{"compound": "Li3LaN2 (lithium lanthanum nitride)", "space_group": "#164", "method": "a search for hops corrected in HSE06 (with a learned potential, which alone relaxed some or all structures)", "remark": "here with no correction for the supercell's size", "activation energy for lithium migration in all three dimensions by the vacancy mechanism, calculated with HSE06 [eV]": 2.42}